diamond (C), substitutional Y atom (YC), minimum-energy configuration at every charge state by HSE06 hybrid DFT => lowest eigenvalue of the elastic dipole tensor in charge state 0 (positive for lattice expansion) 34.4 eV, intermediate eigenvalue of the elastic dipole tensor in charge state 0 (positive for lattice expansion) 47.8 eV, maximum eigenvalue of the elastic dipole tensor Pij for q = 0 (positive = expansive) 65.6 eV
diamond cubic Si, interstitial Ta atom (Ta_i), lowest-energy structure on the migration pathway by HSE06 hybrid DFT (remark: the same calculation in r2SCAN missed its lab check) => lowest eigenvalue of the elastic dipole tensor in charge state 0 (positive for lattice expansion) 3.4 eV, intermediate eigenvalue of the elastic dipole tensor in charge state 0 (positive for lattice expansion) 3.4 eV, maximum eigenvalue of the elastic dipole tensor Pij for q = 0 (positive = expansive) 4.9 eV
monoclinic HfO2 (P21/c), interstitial B, in its lowest form at each charge by DD-r2SCAN (remark: not checked against measurements) => lowest eigenvalue of the elastic dipole tensor in charge state +1, with the Fermi level at the VBM (positive for lattice expansion) 1.4 eV, intermediate principal double-force moment of the defect (elastic dipole, positive = expansive), charge +1, Fermi level at the top of the valence band 7.9 eV, largest principal value of the elastic dipole tensor in charge state +1 with the Fermi level at the VBM (positive for lattice expansion) 9.9 eV
Ga1 In1 O4 Zn1 (P2/m), Mn atom occupying a Ga lattice site (MnGa), chemically ordered cations, lowest-energy relaxed structure in each charge state by HSE06 hybrid DFT (remark: the supercell may bias an open shell's anisotropy; not checked against measurements) => lowest eigenvalue of the elastic dipole tensor in charge state -1, with the Fermi level at the VBM (positive for lattice expansion) 3.1 eV, intermediate principal double-force moment of the defect (elastic dipole, positive = expansive), charge -1, Fermi level at the top of the valence band 6.2 eV, largest principal value of the elastic dipole tensor in charge state -1 with the Fermi level at the VBM (positive for lattice expansion) 9.7 eV
CuAu-type In0.5Ga0.5As, Si–vacancy complex (SiIn–VGa), ordered alloy, ground-state structure in each charge state by HSEsol (remark: not checked against measurements) => lowest eigenvalue of the elastic dipole tensor in charge state -1, with the Fermi level at the VBM (positive for lattice expansion) -17.9 eV, intermediate principal double-force moment of the defect (elastic dipole, positive = expansive), charge -1, Fermi level at the top of the valence band -12.4 eV, largest principal value of the elastic dipole tensor in charge state -1 with the Fermi level at the VBM (positive for lattice expansion) -9.4 eV
4H-SiC (P63mc), interstitial C, in its lowest form at each charge by DD-r2SCAN (remark: not checked against measurements) => lowest eigenvalue of the elastic dipole tensor in charge state +2, with the Fermi level at the VBM (positive for lattice expansion) 8.7 eV, intermediate principal double-force moment of the defect (elastic dipole, positive = expansive), charge +2, Fermi level at the top of the valence band 15.9 eV, largest principal value of the elastic dipole tensor in charge state +2 with the Fermi level at the VBM (positive for lattice expansion) 24.4 eV
hcp Co, interstitial F atom (F_i), lowest-energy structure on the migration pathway by RPBE (remark: a rival form or path lies close; this method missed its lab check) => lowest eigenvalue of the elastic dipole tensor (positive for lattice expansion) 19.1 eV, second-largest principal component of the elastic dipole tensor (positive if the defect expands the lattice) 19.1 eV, largest principal value of the elastic dipole tensor (positive for lattice expansion) 23.2 eV
α-Ge, interstitial Mn atom (Mn_i), minimum-energy configuration at every charge state by DD-r2SCAN => lowest eigenvalue of the elastic dipole tensor in charge state +1, with the Fermi level at the VBM (positive for lattice expansion) 4.1 eV, intermediate principal double-force moment of the defect (elastic dipole, positive = expansive), charge +1, Fermi level at the top of the valence band 6.5 eV, largest principal value of the elastic dipole tensor in charge state +1 with the Fermi level at the VBM (positive for lattice expansion) 6.5 eV
wurtzite GaN (P6_3mc), F–Li complex (FN–LiGa), minimum-energy configuration at every charge state by DD-r2SCAN (remark: not checked against measurements) => lowest eigenvalue of the elastic dipole tensor in charge state 0 (positive for lattice expansion) 4.1 eV, intermediate eigenvalue of the elastic dipole tensor in charge state 0 (positive for lattice expansion) 5.2 eV, maximum eigenvalue of the elastic dipole tensor Pij for q = 0 (positive = expansive) 5.3 eV
MgO (Fm-3m), N on O's site next to a vacancy of O, in its lowest form at each charge by DD-r2SCAN (remark: not checked against measurements) => lowest eigenvalue of the elastic dipole tensor in charge state -1, with the Fermi level at the VBM (positive for lattice expansion) 7.3 eV, intermediate principal double-force moment of the defect (elastic dipole, positive = expansive), charge -1, Fermi level at the top of the valence band 7.9 eV, largest principal value of the elastic dipole tensor in charge state -1 with the Fermi level at the VBM (positive for lattice expansion) 8.1 eV
wurtzite AlN (P63mc), Si on Al's site, in its lowest form at each charge by r2SCAN meta-GGA (remark: not checked against measurements) => lowest eigenvalue of the elastic dipole tensor in charge state +1, with the Fermi level at the VBM (positive for lattice expansion) -8.0 eV, intermediate principal double-force moment of the defect (elastic dipole, positive = expansive), charge +1, Fermi level at the top of the valence band -8.0 eV, largest principal value of the elastic dipole tensor in charge state +1 with the Fermi level at the VBM (positive for lattice expansion) 2.1 eV
c-In2O3, H–O complex (H_i–O_i), minimum-energy configuration at every charge state by HSE06 hybrid DFT (remark: not checked against measurements) => lowest eigenvalue of the elastic dipole tensor in charge state +1, with the Fermi level at the VBM (positive for lattice expansion) 9.6 eV, intermediate principal double-force moment of the defect (elastic dipole, positive = expansive), charge +1, Fermi level at the top of the valence band 12.3 eV, largest principal value of the elastic dipole tensor in charge state +1 with the Fermi level at the VBM (positive for lattice expansion) 15.5 eV
monoclinic Ga2O3, F–vacancy complex (FO–VGa), minimum-energy configuration at every charge state by DD-r2SCAN (remark: the supercell may bias an open shell's anisotropy; not checked against measurements) => lowest eigenvalue of the elastic dipole tensor in charge state 0 (positive for lattice expansion) -8.9 eV, intermediate eigenvalue of the elastic dipole tensor in charge state 0 (positive for lattice expansion) 0.2 eV, maximum eigenvalue of the elastic dipole tensor Pij for q = 0 (positive = expansive) 3.2 eV
m-ZrO2, Ge atom occupying a Zr lattice site (GeZr), minimum-energy configuration at every charge state by DD-r2SCAN (remark: not checked against measurements) => lowest eigenvalue of the elastic dipole tensor in charge state -2, with the Fermi level at the VBM (positive for lattice expansion) 8.2 eV, intermediate principal double-force moment of the defect (elastic dipole, positive = expansive), charge -2, Fermi level at the top of the valence band 10.2 eV, largest principal value of the elastic dipole tensor in charge state -2 with the Fermi level at the VBM (positive for lattice expansion) 19.5 eV
beta-Si3N4, Hf atom occupying a Si lattice site (HfSi), minimum-energy configuration at every charge state by r2SCAN meta-GGA (remark: not checked against measurements) => lowest eigenvalue of the elastic dipole tensor in charge state 0 (positive for lattice expansion) 13.8 eV, intermediate eigenvalue of the elastic dipole tensor in charge state 0 (positive for lattice expansion) 20.8 eV, maximum eigenvalue of the elastic dipole tensor Pij for q = 0 (positive = expansive) 24.0 eV
rock-salt TiN, Pt–vacancy complex (PtTi–VTi), lowest-energy structure on the migration pathway by RPBE (remark: not checked against measurements) => lowest eigenvalue of the elastic dipole tensor (positive for lattice expansion) 7.7 eV, second-largest principal component of the elastic dipole tensor (positive if the defect expands the lattice) 9.7 eV, largest principal value of the elastic dipole tensor (positive for lattice expansion) 12.1 eV
rhombohedral LaAlO3 (R-3c), Cu atom occupying an Al lattice site (CuAl), minimum-energy configuration at every charge state by DD-r2SCAN (remark: rough, as the host's stress is far from linear; not checked against measurements) => lowest eigenvalue of the elastic dipole tensor in charge state -2, with the Fermi level at the VBM (positive for lattice expansion) 17.6 eV, intermediate principal double-force moment of the defect (elastic dipole, positive = expansive), charge -2, Fermi level at the top of the valence band 19.8 eV, largest principal value of the elastic dipole tensor in charge state -2 with the Fermi level at the VBM (positive for lattice expansion) 19.8 eV
zinc-blende GaP, vacancy–H complex (V_Ga–H_i), minimum-energy configuration at every charge state by HSE06 hybrid DFT (remark: not checked against measurements) => lowest eigenvalue of the elastic dipole tensor in charge state 0 (positive for lattice expansion) -3.0 eV, intermediate eigenvalue of the elastic dipole tensor in charge state 0 (positive for lattice expansion) -3.0 eV, maximum eigenvalue of the elastic dipole tensor Pij for q = 0 (positive = expansive) 1.8 eV
α-Al2O3 (R-3c), Be–vacancy complex (BeAl–VAl), lowest-energy structure on the migration pathway by r2SCAN meta-GGA (remark: the pair may not be bound; a rival form or path lies close; not checked against measurements) => lowest eigenvalue of the elastic dipole tensor in charge state -4, with the Fermi level at the VBM (positive for lattice expansion) -3.6 eV, intermediate principal double-force moment of the defect (elastic dipole, positive = expansive), charge -4, Fermi level at the top of the valence band 16.4 eV, largest principal value of the elastic dipole tensor in charge state -4 with the Fermi level at the VBM (positive for lattice expansion) 21.0 eV
cubic Y2O3, oxygen divacancy (VO–VO), minimum-energy configuration at every charge state by DD-r2SCAN (remark: the supercell may bias an open shell's anisotropy; not checked against measurements) => lowest eigenvalue of the elastic dipole tensor in charge state -1, with the Fermi level at the VBM (positive for lattice expansion) 2.7 eV, intermediate principal double-force moment of the defect (elastic dipole, positive = expansive), charge -1, Fermi level at the top of the valence band 5.0 eV, largest principal value of the elastic dipole tensor in charge state -1 with the Fermi level at the VBM (positive for lattice expansion) 5.1 eV
θ-CuAl2 (I4/mcm), Zr atom occupying an Al lattice site (ZrAl) by r2SCAN meta-GGA (remark: not checked against measurements) => lowest eigenvalue of the elastic dipole tensor (positive for lattice expansion) -0.2 eV, second-largest principal component of the elastic dipole tensor (positive if the defect expands the lattice) 4.2 eV, largest principal value of the elastic dipole tensor (positive for lattice expansion) 12.4 eV
cubic Sc2O3, oxygen–scandium divacancy (VO–VSc), minimum-energy configuration at every charge state by HSE06 hybrid DFT (remark: the supercell may bias an open shell's anisotropy; not checked against measurements) => lowest eigenvalue of the elastic dipole tensor in charge state -2, with the Fermi level at the VBM (positive for lattice expansion) 5.1 eV, intermediate principal double-force moment of the defect (elastic dipole, positive = expansive), charge -2, Fermi level at the top of the valence band 7.0 eV, largest principal value of the elastic dipole tensor in charge state -2 with the Fermi level at the VBM (positive for lattice expansion) 12.0 eV
anatase TiO2 (I41/amd), F on O's site next to Mg on Ti's site, in its lowest form at each charge by DD-r2SCAN (remark: not checked against measurements) => lowest eigenvalue of the elastic dipole tensor in charge state -1, with the Fermi level at the VBM (positive for lattice expansion) 2.2 eV, intermediate principal double-force moment of the defect (elastic dipole, positive = expansive), charge -1, Fermi level at the top of the valence band 6.6 eV, largest principal value of the elastic dipole tensor in charge state -1 with the Fermi level at the VBM (positive for lattice expansion) 9.9 eV